According to HSE03, the (11-20) surface of 4H-Ag [P63/mmc] (4.3 Å film) (remark: doubtful: it includes the strain energy of another functional's geometry) has a surface energy of 0.91 J m⁻². Experiment gives Ag (Fm-3m) a mean surface energy of 1.14 J/m².

According to EAM (force field), the (110) surface of Fe-Pt-Pd-Ni compound Fe<sub>5</sub>Pt<sub>3</sub>PdNi [P4mm] (5.6-Å-thick slab) has a surface energy of 2.30 J m⁻².

According to optB88-vdW, the (010) surface of Ti-Ta-Ru compound Ti<sub>4</sub>TaRu [C2/m] (4.5-Å-thick slab) (remark: doubtful: it includes the strain energy of another functional's geometry) has a surface energy of 2.24 J m⁻².

According to GGA-PBEsol, the (101) surface of AcZnAsO [P4/nmm] (7.6 Å film) has a surface energy of 0.82 J m⁻².

According to r2SCAN+SOC, the (100) surface of NbRu3 [I4/mmm] (5.8 Å film) (remark: doubtful: it includes the strain energy of another functional's geometry) has a surface energy of 2.96 J m⁻².

At the GGA-PBEsol level, the (11-20) surface of zirconium niobium carbide Zr<sub>2</sub>Nb<sub>2</sub>C<sub>3</sub> [R-3m] (6.4-Å-thick slab) shows a surface energy of 2.98 J m⁻².

According to MACE-MPA-0 (machine-learned potential), the (110) surface of lithium cadmium antimonide Li<sub>2</sub>CdSb [Fm-3m] (9.5-Å-thick slab) has a surface energy of 0.40 J m⁻².

According to r2SCAN meta-GGA, the (100) surface of rubidium titanium fluoride Rb<sub>2</sub>TiF<sub>5</sub> [Immm] (10.0-Å-thick slab) (remark: doubtful: the cells may differ in a second way, such as a distortion that only some of them made, so their differences needn't come from the stated change) has a surface energy of 0.41 J m⁻².